Simulation summary

HSE06 predicts that InPF₆ [No. 148] has a ΔHf of -2.57 eV atom⁻¹. MACE-MPA-0 (machine-learned potential) gives InBAs₂ [No. 160] a ΔHf of 0.24 eV atom⁻¹. SOGGA11 gives In₃Y₉O₂ [No. 164] (remark: doubtful: it includes the strain energy of another functional's geometry) a ΔHf of -1.00 eV atom⁻¹. r2SCAN predicts that PtAgCu2 [P2/m] (remark: doubtful: it includes the strain energy of another functional's geometry) has a ΔHf of -0.01 eV atom⁻¹. rev-vdW-DF2 gives Sn₂Ir₂Mg [No. 59] (remark: doubtful: it includes the strain energy of another functional's geometry) a ΔHf of -0.07 eV atom⁻¹. PBEsol gives Au₂Pt₉Mn [No. 123] a ΔHf of -0.08 eV atom⁻¹. MACE-MPA-0 (machine-learned potential) predicts that Pd₃SrB [No. 74] has a ΔHf of -0.47 eV atom⁻¹. PET-OMat-S (machine-learned potential) predicts that Ti3Ni4 [I4/mmm] has a ΔHf of -0.36 eV atom⁻¹. LDA predicts that SnCu₅ [No. 12] (remark: doubtful: it includes the strain energy of another functional's geometry) has a ΔHf of 0.08 eV atom⁻¹. PBEsol gives Cr3Hf4 [I4/mmm] a ΔHf of 0.18 eV atom⁻¹. HSE06 predicts that WIr5Al4 [P4/mmm] has a ΔHf of -0.98 eV atom⁻¹. PET-OMat-S (machine-learned potential) gives FePdSe4 [R-3] a ΔHf of -0.27 eV atom⁻¹. rev-vdW-DF2 predicts that HgGaSSe [P63mc] has a ΔHf of -0.24 eV atom⁻¹. r2SCAN gives Fe2CoNi4 [Imm2] a ΔHf of -0.05 eV atom⁻¹. AM05 gives AlPTe₂Se₂ [No. 1] a ΔHf of -0.19 eV atom⁻¹. MACE-MPA-0 (machine-learned potential) gives In₁₁Ta₅ [No. 99] a ΔHf of 0.30 eV atom⁻¹. SevenNet-0 (machine-learned potential) predicts that Fe9Co2Pd [P4/mmm] has a ΔHf of -0.09 eV atom⁻¹. r²SCAN+D3(BJ) gives H₄Hg₂P₂BrCl [No. 25] a ΔHf of -0.31 eV atom⁻¹. AM05 predicts that Al₂NbTa₂W₃ [No. 6] (remark: doubtful: it includes the strain energy of another functional's geometry) has a ΔHf of -0.11 eV atom⁻¹. vdW-DF-cx predicts that BaRuN3 [Pmc21] has a ΔHf of -0.53 eV atom⁻¹. r²SCAN+D3(BJ) predicts that AsSe₂ [No. 166] has a ΔHf of 0.00 eV atom⁻¹. SevenNet-l3i5 (machine-learned potential) gives La2V2C3 [C2/m] a ΔHf of -0.43 eV atom⁻¹. vdW-DF predicts that Cu₅HF₄ [No. 166] (remark: doubtful: it includes the strain energy of another functional's geometry) has a ΔHf of -0.83 eV atom⁻¹. PBEsol gives MgCa₃ [No. 63] a ΔHf of -0.01 eV atom⁻¹. SevenNet-0 (machine-learned potential) predicts that Zr₂HfC₂ [No. 71] has a ΔHf of -0.74 eV atom⁻¹. r2SCAN predicts that AlIn₄CuO₈ [No. 216] has a ΔHf of -1.80 eV atom⁻¹. mBEEF gives Ga₂Se₃S₂ [No. 8] (remark: doubtful: it includes the strain energy of another functional's geometry) a ΔHf of -0.30 eV atom⁻¹. r2SCAN predicts that Ga₂Zr₃ [No. 127] has a ΔHf of -0.62 eV atom⁻¹. r2SCAN gives Cu3Si2GeP6 [C2] a ΔHf of -0.17 eV atom⁻¹. r2SCAN gives ZnCd₅S₅Se [No. 8] a ΔHf of -0.80 eV atom⁻¹. rev-vdW-DF2 predicts that PbTiC₂ [No. 156] has a ΔHf of 0.63 eV atom⁻¹. PET-MAD-S 1.6 (machine-learned potential) gives Hg₂Cd₂SeTe₃ [No. 166] a ΔHf of -0.24 eV atom⁻¹.